Calculated properties

crystal & symmetry & system & method & remark & result & experimental value \\
\hline
ZnHf$_2$Si & P2$_1$/m & (110) slab, 8.9 Å slab & HSE & - & calculated E$_g$ 0.0 eV & - \\
SnAg$_8$Sr$_3$ & Cm & neutral Ag vacancy (VAg) (site 1 of 4), calculated in a cell of 36 atoms & r²SCAN & - & average outward relaxation of the first-neighbor shell around the defect 0.139 Å; largest atomic shift in the host crystal 0.584 Å & - \\
Ti3NbCo2 & P4/mmm & - & GGA-PBEsol & - & V/N 14 Å3/atom & - \\
scheelite-type barium molybdate & I4$_1$/a & (001) slab, 12.6 Å slab & HSE & - & calculated smallest direct gap 5.613 eV & bulk BaMoO4 (scheelite, I41/a): optical gap 4.5 eV (powder, ball-milled 5 h at 500 rpm, crystallite size 24 nm, UV-Vis absorption) \\
Mn3CrGa2 & Amm2 & - & MACE-MPA-0 (machine-learned potential) & - & isotropic shear modulus μ (Hill approximation) 82.84 GPa; polycrystalline Young's modulus (Hill) 202.2 GPa; frequency of the highest optical mode at Γ in the computed cell 256.5 cm-1; energy of mixing ΔE$_{mix}$ (reference states: Mn$_2$Ga and Cr$_2$Ga, both in space group I4/mmm) -8.804 meV per atom; Poisson's ratio (Hill) 0.220; longitudinal wave speed c$_L$ in a polycrystal 5.399 km s⁻¹ & - \\
CeCu2Si2 & - & (100) film, about 8 Å thick, with La for the outermost Ce & HSE12s & - & average DOS within approximately ±0.2 eV of the Fermi level 0.403 states/eV per atom & - \\
BiInTl$_2$Br$_6$ & R3 & neutral H in an interstitial position (H$_{i}$), supercell size: 30 atoms, reference: pure elements & GGA-PBEsol & - & E$_{form}$ 1.4 eV & - \\
Mg3Pd & P63cm & neutral Mg-on-Pd antisite, 24-atom cell & MS-PBEl & - & average DOS within approximately ±0.4 eV of the Fermi level 0.394 states/eV per atom & - \\
rhombohedral antimony & - & - & r²SCAN & - & incompressibility 32 GPa & bulk modulus 38.3 GPa (measurement temperature between 1 and 300 K) \\
Cr$_2$Ca$_2$O$_5$ & Cm & Mg-for-Cr substitution (MgCr) (4-fold site), 1/8 substitution & r²SCAN & not the ground state & substitutional energy -2.1 eV & - \\
ZnLi$_3$Ru$_2$Zr$_6$ & I4mm & - & PET-OMAD-S (machine-learned potential) & - & incompressibility 91 GPa & - \\
RuWTa$_4$ & - & film, in (110) orientation,, roughly 9 Å in thickness, outermost Ru sites occupied by Os & HSE & - & calculated E$_g$ 0.0 eV & - \\